Computed values

[DFT (r2SCAN)] W (#223), A15-type structure, tensile axis [111], uniaxial stress state: minimum W–W distance at maximum stress among atoms that are neighbors in the unstrained crystal = 2.6 Å, largest separation of initially neighboring tungsten atoms at the highest stress reached = 3.07 Å